compound, space group, system, theory, remark, result
ScIr3B4, P63/m, r2SCAN structure, r2SCAN + Boltzmann transport with a constant mean free path, not checked against measurements, "transverse orbital magnetoresistance Δρ/ρ (averaged over three axes, with field times mean free path at 100 T nm) 2.9 %; transverse orbital magnetoresistance Δρ/ρ (averaged over three axes, with field times mean free path at 1000 T nm) 95 %; longitudinal orbital magnetoresistance Δρ/ρ (averaged over three axes, with field times mean free path at 100 T nm) 0.83 %; longitudinal orbital magnetoresistance Δρ/ρ (averaged over three axes, with field times mean free path at 1000 T nm) 13 %"
"free-standing ZrO2 slab (parent phase: monoclinic P21/c, orientation: (110), cation layers: 5)", -, uncovered surfaces, HSE06 on r2SCAN+rVV10 geometries, not checked against measurements, surface energy (mean of both faces) 1.59 J/m2; energy relative to the bulk monoclinic (P21/c) phase 764.0 meV per cation; magnitude of the difference between its faces' vacuum levels 0.03 eV
amorphous-phase InGaZnO4, -, "O atom (bonded to 1 In, 1 Ga and 1 Zn; 2.80 Å from the defect) at an O vacancy holding two H (charge 0; as two H on metals; the missing O was bonded to 3 In and 1 Ga; nearest metals Ga at 1.7 Å, In at 2.1 Å, In at 2.3 Å, In at 2.6 Å and Zn at 3.4 Å)", r2SCAN meta-GGA, such values missed their lab check; a learned potential made the glass, quadrupole coupling C_Q of ¹⁷O 5.66 MHz; field-gradient asymmetry η 0.36
Ta2C (tantalum hemicarbide), P-3m1, "Ru diffusion by exchange with a vacancy, Ta-site substitutional–vacancy pair, vacancy also on the Ta site", PBEsol on r2SCAN geometries, not checked against measurements; a structure wasn't relaxed in its final electronic state; activation energies built on it missed their lab check, migration barrier (within the (001) plane) 2.87 eV; upper bound on the migration barrier (in all three dimensions) 3.48 eV; top of the highest hop in which the guest moves (above the lowest guest-vacancy pair) 2.87 eV
aqueous half-reaction [RuO3(OH)(H2O)]⁻ + H2O + 2 H⁺ + 2 e⁻ ⇌ [Ru(OH)5(H2O)]⁻, -, -, ωB97M-V/SMD//B3LYP-D4 with no outer waters, this method missed its lab check; the method's mean absolute error on like measurements is 0.49 V, standard reduction potential vs SHE 1.14 V
interstitial H near the interface of amorphous Al2O3 on amorphous InGaZn4O7, -, "2.1 Å into the amorphous InGaZn4O7 from interface 2, bonded to 1 O at charge +1, bonded to 1 O at charge -1", r2SCAN meta-GGA, one site in one model; shallow levels aren't counted, stable charge across the gap of amorphous InGaZn4O7 1 e
AbbA BccB stacking configuration of a parallel InSe bilayer, -, "biaxial strain ε = +4%, site order: bottom to top, uppercase = anion", HSE06 on r2SCAN+rVV10 geometries, not checked against measurements, valence band maximum relative to the vacuum above (at 0.15 of the way from Γ to K) -5.946 eV; share of the valence band maximum on layer 1 from the bottom 53 %; share of the valence band maximum on layer 2 from the bottom 47 %; conduction band minimum relative to the vacuum above (at Γ) -4.806 eV; share of the conduction band minimum on layer 1 from the bottom 46 %; share of the conduction band minimum on layer 2 from the bottom 54 %
gas-phase ion-pair formation e⁻ + SiCpMe → SiMe⁺ + Cp⁻ + e⁻, -, -, ωB97M-V//ωB97X-D3(BJ), not checked against measurements, thermochemical threshold energy at 0 K 8.07 eV
stepped H-covered Si(001)-(2×1) with SB steps of the rebonded type, -, "reaction GeH4(g) + H* → GeH3* + H2(g) (exchange with a surface group; the molecule's Ge atom gives one of its own H atoms to the leaving group, and takes the surface's) at a surface Si atom that is rebonded to a step, lateral cell area of 4.73 nm²", transition-state theory on rev-vdW-DF2//r2SCAN+rVV10, not checked against measurements, "log10 of the rate of crossing the barrier in s⁻¹ (from the gas at 1 Torr, per free site, 400 °C) -7.7; log10 of the rate of crossing the barrier in s⁻¹ (from the gas at 1 Torr, per free site, 600 °C) -4.7; log10 of the rate of crossing the barrier in s⁻¹ (from the gas at 1 Torr, per free site, 800 °C) -2.8; log10 of the rate of crossing the barrier in s⁻¹ (from the gas at 1 Torr, per free site, 1000 °C) -1.4; log10 of the rate constant of crossing the barrier in s⁻¹ (from the adsorbed state, 400 °C) -0.2"
W at the (10-13)[1-210] symmetric tilt grain boundary in hcp Ru, -, "substituting for Ru, 1.5 solute atoms per nm²", LAK + Landauer transport, the same calculation in r2SCAN missed its lab check on pure metals' clean boundaries; may not be converged, specific resistance added to the clean boundary's 0.041 fΩ m²; specific resistance 0.359 fΩ m²; mean electron reflection probability 38.9 %; Landauer conductance per area 1.083 ×10¹⁵ S/m²
gas-phase ligand exchange between ScCl3 and Si2H6 to form ScHCl2 and SiH3SiH2Cl, -, -, collision-limit rate theory on PW6B95-D3(BJ)//ωB97X-D3(BJ), "not checked against measurements; no saddle was found, and the real rate may be far lower", "log10 of an upper bound on the rate constant in cm³ molecule⁻¹ s⁻¹ (100 °C, high-pressure limit) -27.2; log10 of an upper bound on the rate constant in cm³ molecule⁻¹ s⁻¹ (200 °C, high-pressure limit) -23.1; log10 of an upper bound on the rate constant in cm³ molecule⁻¹ s⁻¹ (300 °C, high-pressure limit) -20.4; log10 of an upper bound on the rate constant in cm³ molecule⁻¹ s⁻¹ (400 °C, high-pressure limit) -18.5"
β-Si3N4, P63/m, "vacancy of N next to a vacancy of Si, charge 0, spin 1/2, on the N site with 3 Si at a mean 1.73 Å, about Cs symmetry, nucleus: Si with 4 N at 1.70 to 1.77 Å, 3.41 Å from the atom with the most spin, mean of 2 alike", HSE06 hybrid DFT, the isotropic part lacks core polarization, isotropic ²⁹Si hyperfine coupling a 2.38 MHz; axial ²⁹Si hyperfine coupling b (A∥ = a + 2b) -0.38 MHz
amorphous HfO2 with 6.7 F per nm², -, "C atom (in C2H3O2; bonded to 2 O and C) of reacted acetic acid (split into C2H3O2 (on Hf) and H (on O)), coverage 0.84 per nm²", HSE06 ΔSCF on r2SCAN+rVV10 geometries, "its lab check passed, but had no case like this; one small patch, and a learned potential made the glass; the surface is metastable, as it has a lower form; other products may be lower; less sure, as electrons probably drifted into a level that the hole pulls down", "core-level C 1s binding energy (from the vacuum level of the adsorbate-free surface, calibrated to one measured line) 295.04 eV"
Sb2 cluster on freestanding monolayer MoS2 with one in 16 top S atoms missing, -, unreacted adsorbed state, HSE06+D3(BJ)//r2SCAN+rVV10, the same calculation in r2SCAN+rVV10 missed its lab check; the flat form isn't level, energy of the heaped or upright form less the flat-lying form -0.10 eV
acid hydrolysis of the Si–C bond in SiF3-CH2SiH3 (a cluster model of SiC or SiCO) by H3O⁺ in aqueous solution, -, "associative alternative to the lowest reaction path identified, at 1 M etchant with 3 more explicit waters", DLPNO-CCSD(T)/CBS//B3LYP-D4 plus ωB97M-V/SMD solvation, "this method missed its lab check; probably too high, as the hydronium must stay beside the bond", Gibbs energy barrier at 25 °C (largest rise from the reactants or any minimum reached first) 200.3 kJ/mol
w-Ga0.75Sc0.25N:Lu with Lu at 2.08% of cation sites, -, "stress-free, Ga35Sc12LuN48 SQS supercell, one configuration", r2SCAN+rVV10, not checked against measurements, electromechanical coupling kt² 7.8 %